Cu(hfac)(vtms) adsorbed on Al-terminated θ-CuAl2(001) (hfac: hexafluoroacetylacetonate, vtms: vinyltrimethylsilane, SiC5H12) was studied in rev-vdW-DF2, where its Cu-O bond length within the adsorbate equals 2.06 Å, its longest O-C bond length within the adsorbate equals 1.44 Å and its longest C-F bond length within the adsorbate equals 1.37 Å.